First-principles data

We ran PBE0-D3(BJ)//ωB97X-D3(BJ) on gaseous Ir(CH3N(CH3)NH)Cl2 (remark: strong spin-orbit coupling is left out) and found that its E(triplet) − E(singlet) is 10.6 kJ mol⁻¹.
We ran PBE0-D3(BJ)//ωB97X-D3(BJ) on gaseous Rh(OH)Cl2 (remark: a ground state's spin is unsure) and found that its E(triplet) − E(singlet) is 0.0 kJ mol⁻¹.
We ran r²SCAN-D4//ωB97X-D3(BJ) on gaseous Rh(CH3O)2Cl and found that its E(triplet) − E(singlet) is 10.2 kJ mol⁻¹.
When gaseous Ir(C2H5)Cl3I is calculated with r²SCAN-D4//ωB97X-D3(BJ) (remark: strong spin-orbit coupling is left out), the E(triplet) − E(singlet) is 10.0 kJ mol⁻¹.